| Compound | System | Method | Remark | z$_{max}$(molecules) − z$_{max}$(uncoated surface), excluding H atoms [angstrom] |
|---|---|---|---|---|
| (111) face of bare rhodium | ordered monolayer of the thiol C11H22S (R-SH → RS* + ½ H2, R = undec-10-enyl), grafting density 5.36 molecules/nm², 1 per simulation cell | rev-vdW-DF2 | this kind of calculation missed its lab check | 15.6 |
| bare Ru(0001) | ordered monolayer of the phosphonic acid C18H39O3P (R-PO(OH)2 → RPO3H* + ½ H2, R = octadecyl), 3.17 molecules per nm², 1 per cell | rev-vdW-DF2 | this kind of calculation missed its lab check | 15.7 |
| bare tetragonal SrTiO3(001), SrO-ended | ordered monolayer of the sulfonic acid C18H38O3S (R-SO3H → RSO3* + H*, R = octadecyl, H* on a surface anion), grafting density 3.3 molecules/nm², 1 per simulation cell | rev-vdW-DF2 | this kind of calculation missed its lab check | 16.3 |
| bare Pt(111) | ordered monolayer of the alkyne C8H6 (R-C≡CH → RCC* + ½ H2, R = phenyl), 5 molecules per nm², 2 per cell | rev-vdW-DF2 | this kind of calculation missed its lab check; includes a rearrangement of the surface | 6.2 |
| clean wurtzite ZnO(10$\bar{1}$0) slab | ordered monolayer of the sulfonic acid C6H6O3S (R-SO3H → RSO3* + H*, R = phenyl, H* on a surface anion), grafting density 2.98 molecules/nm², 1 per simulation cell | rev-vdW-DF2 | this kind of calculation missed its lab check | 5.8 |
| (111) face of bare palladium | ordered monolayer of the phosphonic acid C10H6F17O3P (R-PO(OH)2 → RPO3H* + ½ H2, R = 1H,1H,2H,2H-perfluorodecyl), grafting density 3.81 molecules/nm², 1 per simulation cell | rev-vdW-DF2 | this kind of calculation missed its lab check; r2SCAN+rVV10's magnetism here may be an artefact | 15.4 |
| (111) face of bare aluminum | ordered monolayer of the amine C6H7N (R-NH2 → RNH2*, R = phenyl), grafting density 3.63 molecules/nm², 1 per simulation cell | rev-vdW-DF2 | this kind of calculation missed its lab check | 5.2 |
| clean (0001) facet of α-phase Al$_2$O$_3$ | ordered monolayer of the phosphonic acid C7H9O3P (R-PO(OH)2 → RPO3H* + H*, R = benzyl, H* on a surface anion), grafting density 5.11 molecules/nm², 2 per simulation cell | rev-vdW-DF2 | this kind of calculation missed its lab check; protons moved, so the layer isn't quite the equation's product; the molecules pull a cation off the surface, and may etch it | 7.9 |
| pristine (110) surface of rutile SnO$_2$ | ordered monolayer of the carboxylic acid C12H25NO2 (R-COOH → RCOO* + H*, R = 11-aminoundecyl, H* on a surface anion), grafting density 4.66 molecules/nm², 2 per simulation cell | rev-vdW-DF2 | this kind of calculation missed its lab check; sensitive to the slab's thickness; not every molecule is bonded to the surface; protons moved, so the layer isn't quite the equation's product | 13.8 |
| (2×1) phase of H on Ge(100) with all dimers doubly occupied (one H per dimer atom) | ordered monolayer of the alkene C13H26O (Ge-H* + R-CH=CH2 → Ge-CH2CH2R*, R = 11-hydroxyundecyl), grafting density 3.13 molecules/nm², 1 per simulation cell | rev-vdW-DF2 | this kind of calculation missed its lab check | 10.3 |
| H-capped Si(111) (every first-layer Si bearing a single H) | ordered monolayer of the alkene C8H3F5 (Si-H* + R-CH=CH2 → Si-CH2CH2R*, R = pentafluorophenyl), grafting density 3.91 molecules/nm², 2 per simulation cell | rev-vdW-DF2 | this kind of calculation missed its lab check | 8.3 |
| bare β-Ga2O3(010) | ordered monolayer of the carboxylic acid C11H5F17O2 (R-COOH → RCOO* + H*, R = 1H,1H,2H,2H-perfluorodecyl, H* on a surface anion), 1.46 molecules per nm², 1 per cell | rev-vdW-DF2 | this kind of calculation missed its lab check | 6.7 |
| bare Ir(111) | ordered monolayer of the thiol C11H25NS (R-SH → RS* + ½ H2, R = 11-aminoundecyl), 3.93 molecules per nm², 1 per cell | rev-vdW-DF2 | this kind of calculation missed its lab check | 12.2 |
| pristine (100) face of MgO | ordered monolayer of the phosphonic acid C12H27O3P (R-PO(OH)2 → RPO3H* + H*, R = dodecyl, H* on a surface anion), grafting density 3.79 molecules/nm², 1 per simulation cell | rev-vdW-DF2 | this kind of calculation missed its lab check | 13.3 |
| pristine (110) face of RuAl | ordered monolayer of the phosphonic acid C8H19O3P (R-PO(OH)2 → RPO3* + H2, R = octyl), grafting density 3.19 molecules/nm², 2 per simulation cell | rev-vdW-DF2 | this kind of calculation missed its lab check; r2SCAN+rVV10's magnetism here may be an artefact; the molecules pull a cation off the surface, and may etch it | 9.0 |
| bare rutile TiO2(110) | ordered monolayer of the thiol C7H8S (R-SH → RS* + H*, R = benzyl, H* on a surface anion), 3.49 molecules per nm², 2 per cell | rev-vdW-DF2 | this kind of calculation missed its lab check; sensitive to the slab's thickness; protons moved, so the layer isn't quite the equation's product | 5.5 |
| bare tetragonal W$_2$N(001), of the β-Mo$_2$N type | ordered monolayer of the amine C6H7N (R-NH2 → RNH2*, R = phenyl), grafting density 3.64 molecules/nm², 2 per simulation cell | rev-vdW-DF2 | this kind of calculation missed its lab check; a ring has leant over, and binds through its carbons | 3.7 |
| bare Cu(100) | ordered monolayer of the thiol C11H25NS (R-SH → RS* + ½ H2, R = 11-aminoundecyl), 5.26 molecules per nm², 2 per cell | rev-vdW-DF2 | this kind of calculation missed its lab check; without the metal adatoms that real thiolates bind | 15.0 |
| clean h-La$_2$O$_3$(0001) surface | ordered monolayer of the sulfonic acid C8H18O3S (R-SO3H → RSO3* + H*, R = octyl, H* on a surface anion), grafting density 4.99 molecules/nm², 2 per simulation cell | rev-vdW-DF2 | this kind of calculation missed its lab check; includes a rearrangement of the surface | 12.7 |